DFT results

With HSE06 + spin-orbit coupling, we obtain for electron carriers in Y4C7 (No. 14) a thermopower S with 1e+18 carriers/cm³ at 600 K of -668 μV K⁻¹, a thermopower S with 1e+19 carriers/cm³ at 600 K of -470 μV K⁻¹, a thermopower S with 1e+20 carriers/cm³ at 600 K of -276 μV K⁻¹ and a thermopower S with 1e+21 carriers/cm³ at 600 K of -101 μV K⁻¹.
Calculations on electron carriers in Zn4P6S18 (No. 12) with r2SCAN + spin-orbit coupling yield a thermopower S with 1e+18 carriers/cm³ at 600 K of -671 μV K⁻¹, a thermopower S with 1e+19 carriers/cm³ at 600 K of -472 μV K⁻¹, a thermopower S with 1e+20 carriers/cm³ at 600 K of -273 μV K⁻¹ and a thermopower S with 1e+21 carriers/cm³ at 600 K of -59 μV K⁻¹.
With HSE06 + spin-orbit coupling, we obtain for holes in kieserite (MgSO4·H2O) (remark: The holes are so heavy that they may hop rather than move in bands, which the calculation assumes) a thermopower S with 1e+18 carriers/cm³ at 600 K of 817 μV K⁻¹, a thermopower S with 1e+19 carriers/cm³ at 600 K of 618 μV K⁻¹, a thermopower S with 1e+20 carriers/cm³ at 600 K of 421 μV K⁻¹ and a thermopower S with 1e+21 carriers/cm³ at 600 K of 230 μV K⁻¹.
Calculations on holes in RhTaSi (No. 62) with HSE06 + spin-orbit coupling yield a thermopower S with 1e+18 carriers/cm³ at 600 K of 7 μV K⁻¹, a thermopower S with 1e+19 carriers/cm³ at 600 K of 7 μV K⁻¹, a thermopower S with 1e+20 carriers/cm³ at 600 K of 8 μV K⁻¹ and a thermopower S with 1e+21 carriers/cm³ at 600 K of 12 μV K⁻¹.
With r2SCAN + spin-orbit coupling, we obtain for electron carriers in cubic Na3PSe4 a thermopower S with 1e+18 carriers/cm³ at 600 K of -505 μV K⁻¹, a thermopower S with 1e+19 carriers/cm³ at 600 K of -309 μV K⁻¹ and a thermopower S with 1e+20 carriers/cm³ at 600 K of -132 μV K⁻¹.
Calculations on electron carriers in BaLiP (No. 194) with r2SCAN + spin-orbit coupling yield a thermopower S with 1e+18 carriers/cm³ at 600 K of -633 μV K⁻¹, a thermopower S with 1e+19 carriers/cm³ at 600 K of -435 μV K⁻¹, a thermopower S with 1e+20 carriers/cm³ at 600 K of -244 μV K⁻¹ and a thermopower S with 1e+21 carriers/cm³ at 600 K of -94 μV K⁻¹.
Calculations on holes in Al2Mg2Te2S3 (No. 164) with r2SCAN + spin-orbit coupling yield a thermopower S with 1e+18 carriers/cm³ at 600 K of 505 μV K⁻¹, a thermopower S with 1e+19 carriers/cm³ at 600 K of 310 μV K⁻¹, a thermopower S with 1e+20 carriers/cm³ at 600 K of 134 μV K⁻¹ and a thermopower S with 1e+21 carriers/cm³ at 600 K of 39 μV K⁻¹.
With HSE06 + spin-orbit coupling, we obtain for electron carriers in NiMgF6 (No. 148) (remark: The electrons are so heavy that they may hop rather than move in bands, which the calculation assumes) a thermopower S with 1e+18 carriers/cm³ at 600 K of -861 μV K⁻¹, a thermopower S with 1e+19 carriers/cm³ at 600 K of -663 μV K⁻¹, a thermopower S with 1e+20 carriers/cm³ at 600 K of -464 μV K⁻¹ and a thermopower S with 1e+21 carriers/cm³ at 600 K of -266 μV K⁻¹.
With HSE06 + spin-orbit coupling, we obtain for electrons in RbSb2 (C2/m) a thermopower S with 1e+18 carriers/cm³ at 600 K of -599 μV K⁻¹, a thermopower S with 1e+19 carriers/cm³ at 600 K of -404 μV K⁻¹, a thermopower S with 1e+20 carriers/cm³ at 600 K of -225 μV K⁻¹ and a thermopower S with 1e+21 carriers/cm³ at 600 K of -91 μV K⁻¹.
Calculations on holes in CuAlSnS4 (Imma) with r2SCAN + spin-orbit coupling (remark: The undoped crystal's own electrons and holes change the coefficient by 10 μV/K or more up to 10¹⁸ per cm³ at 600 K and up to 10¹⁹ at 900 K, and the second set's often at heavier doping and lower temperature too. Those values, of which some even have their sign reversed, hang on the gap, and on giving electrons and holes the same relaxation time. r2SCAN usually makes a gap too narrow. HSE06 gives these bands a gap of 1.46 eV) yield a thermopower S with 1e+18 carriers/cm³ at 600 K of 744 μV K⁻¹, a thermopower S with 1e+19 carriers/cm³ at 600 K of 565 μV K⁻¹, a thermopower S with 1e+20 carriers/cm³ at 600 K of 367 μV K⁻¹ and a thermopower S with 1e+21 carriers/cm³ at 600 K of 171 μV K⁻¹.
With r2SCAN + spin-orbit coupling, we obtain for holes in CuSrSF (No. 129) a thermopower S with 1e+18 carriers/cm³ at 600 K of 721 μV K⁻¹, a thermopower S with 1e+19 carriers/cm³ at 600 K of 523 μV K⁻¹, a thermopower S with 1e+20 carriers/cm³ at 600 K of 325 μV K⁻¹ and a thermopower S with 1e+21 carriers/cm³ at 600 K of 130 μV K⁻¹.
With r2SCAN + spin-orbit coupling, we obtain for electrons in La3AgGeS7 (P63) a thermopower S with 1e+18 carriers/cm³ at 600 K of -651 μV K⁻¹, a thermopower S with 1e+19 carriers/cm³ at 600 K of -453 μV K⁻¹, a thermopower S with 1e+20 carriers/cm³ at 600 K of -257 μV K⁻¹ and a thermopower S with 1e+21 carriers/cm³ at 600 K of -83 μV K⁻¹.
With r2SCAN + spin-orbit coupling, we obtain for electron carriers in Mg6SeS5 (No. 12) a thermopower S with 1e+18 carriers/cm³ at 600 K of -546 μV K⁻¹, a thermopower S with 1e+19 carriers/cm³ at 600 K of -350 μV K⁻¹, a thermopower S with 1e+20 carriers/cm³ at 600 K of -166 μV K⁻¹ and a thermopower S with 1e+21 carriers/cm³ at 600 K of -49 μV K⁻¹.
Calculations on electron carriers in stannite-type ZnCu2SiTe4 with HSE06 + spin-orbit coupling yield a thermopower S with 1e+18 carriers/cm³ at 600 K of -475 μV K⁻¹, a thermopower S with 1e+19 carriers/cm³ at 600 K of -282 μV K⁻¹, a thermopower S with 1e+20 carriers/cm³ at 600 K of -120 μV K⁻¹ and a thermopower S with 1e+21 carriers/cm³ at 600 K of -54 μV K⁻¹.
Calculations on holes in HfTi2Pd4As4 (Pm) with HSE06 + spin-orbit coupling yield a thermopower S with 1e+18 carriers/cm³ at 600 K of 4 μV K⁻¹, a thermopower S with 1e+19 carriers/cm³ at 600 K of 4 μV K⁻¹, a thermopower S with 1e+20 carriers/cm³ at 600 K of 9 μV K⁻¹ and a thermopower S with 1e+21 carriers/cm³ at 600 K of 44 μV K⁻¹.
Calculations on electron carriers in NbCsF6 (No. 148) with r2SCAN + spin-orbit coupling (remark: The electrons are so heavy that they may hop rather than move in bands, which the calculation assumes) yield a thermopower S with 1e+18 carriers/cm³ at 600 K of -865 μV K⁻¹, a thermopower S with 1e+19 carriers/cm³ at 600 K of -667 μV K⁻¹, a thermopower S with 1e+20 carriers/cm³ at 600 K of -468 μV K⁻¹ and a thermopower S with 1e+21 carriers/cm³ at 600 K of -268 μV K⁻¹.
Calculations on holes in Tb2Ba3O5Cl2 (No. 139) with HSE06 yield a thermopower S with 1e+18 carriers/cm³ at 600 K of 748 μV K⁻¹, a thermopower S with 1e+19 carriers/cm³ at 600 K of 550 μV K⁻¹, a thermopower S with 1e+20 carriers/cm³ at 600 K of 353 μV K⁻¹ and a thermopower S with 1e+21 carriers/cm³ at 600 K of 170 μV K⁻¹.
With r2SCAN + spin-orbit coupling, we obtain for holes in KTlCl4 (I41/a) (remark: The holes are so heavy that they may hop rather than move in bands, which the calculation assumes) a thermopower S with 1e+18 carriers/cm³ at 600 K of 821 μV K⁻¹, a thermopower S with 1e+19 carriers/cm³ at 600 K of 622 μV K⁻¹, a thermopower S with 1e+20 carriers/cm³ at 600 K of 424 μV K⁻¹ and a thermopower S with 1e+21 carriers/cm³ at 600 K of 227 μV K⁻¹.
With r2SCAN + spin-orbit coupling, we obtain for holes in CdBa2As2 (No. 36) (remark: The undoped crystal's own electrons and holes change the coefficient by 10 μV/K or more up to 10¹⁸ per cm³ at 900 K, and the second set's often at heavier doping and lower temperature too. Those values hang on the gap, and on giving electrons and holes the same relaxation time. r2SCAN usually makes a gap too narrow. HSE06 gives these bands a gap of 1.03 eV) a thermopower S with 1e+18 carriers/cm³ at 600 K of 537 μV K⁻¹, a thermopower S with 1e+19 carriers/cm³ at 600 K of 344 μV K⁻¹, a thermopower S with 1e+20 carriers/cm³ at 600 K of 178 μV K⁻¹ and a thermopower S with 1e+21 carriers/cm³ at 600 K of 72 μV K⁻¹.
Calculations on holes in SiS2-type BeCl2 with HSE06 + spin-orbit coupling yield a thermopower S with 1e+18 carriers/cm³ at 600 K of 783 μV K⁻¹, a thermopower S with 1e+19 carriers/cm³ at 600 K of 584 μV K⁻¹, a thermopower S with 1e+20 carriers/cm³ at 600 K of 386 μV K⁻¹ and a thermopower S with 1e+21 carriers/cm³ at 600 K of 193 μV K⁻¹.
With r2SCAN + spin-orbit coupling, we obtain for holes in Cu2CdGeS4 (I-42m) (remark: The undoped crystal's own electrons and holes change the coefficient by 10 μV/K or more up to 10¹⁹ per cm³ at 900 K, and the second set's often at heavier doping and lower temperature too. Those values hang on the gap, and on giving electrons and holes the same relaxation time. r2SCAN usually makes a gap too narrow. HSE06 gives these bands a gap of 1.60 eV) a thermopower S with 1e+18 carriers/cm³ at 600 K of 704 μV K⁻¹, a thermopower S with 1e+19 carriers/cm³ at 600 K of 512 μV K⁻¹, a thermopower S with 1e+20 carriers/cm³ at 600 K of 317 μV K⁻¹ and a thermopower S with 1e+21 carriers/cm³ at 600 K of 142 μV K⁻¹.
With HSE06 + spin-orbit coupling, we obtain for electron carriers in AlTa3C2 MAX phase a thermopower S with 1e+18 carriers/cm³ at 600 K of -18 μV K⁻¹, a thermopower S with 1e+19 carriers/cm³ at 600 K of -21 μV K⁻¹, a thermopower S with 1e+20 carriers/cm³ at 600 K of -46 μV K⁻¹ and a thermopower S with 1e+21 carriers/cm³ at 600 K of -72 μV K⁻¹.
With HSE06 + spin-orbit coupling, we obtain for holes in Pd3NiZrHf2As4 (No. 6) a thermopower S with 1e+18 carriers/cm³ at 600 K of -4 μV K⁻¹, a thermopower S with 1e+19 carriers/cm³ at 600 K of -3 μV K⁻¹, a thermopower S with 1e+20 carriers/cm³ at 600 K of 2 μV K⁻¹ and a thermopower S with 1e+21 carriers/cm³ at 600 K of 30 μV K⁻¹.
With r2SCAN + spin-orbit coupling, we obtain for holes in AlAgO2 (No. 33) (remark: The undoped crystal's own electrons and holes change the coefficient by 10 μV/K or more up to 10¹⁸ per cm³ at 900 K, and the second set's often at heavier doping and lower temperature too. Those values hang on the gap, and on giving electrons and holes the same relaxation time. r2SCAN usually makes a gap too narrow. HSE06 gives these bands a gap of 2.35 eV) a thermopower S with 1e+18 carriers/cm³ at 600 K of 822 μV K⁻¹, a thermopower S with 1e+19 carriers/cm³ at 600 K of 624 μV K⁻¹, a thermopower S with 1e+20 carriers/cm³ at 600 K of 426 μV K⁻¹ and a thermopower S with 1e+21 carriers/cm³ at 600 K of 236 μV K⁻¹.